First-principles data

| Formula | System | Theory | Shortest Si-Si bond length at the antisite atom [Å] | Si antisite to nearest Ti separation [Å] | Bader partial charge of the Si antisite defect atom [e] | Voronoi volume at the Si antisite site [Å3] |
|---|---|---|---|---|---|---|
| C54 TiSi2 with Si substituted on Ti sites at the (131) twin boundary | most stable site, one antisite atom per 0.73 nm², with a the shortest axis and c the longest | r²SCAN | 2.46 | 2.75 | -0.19 | 13.5 |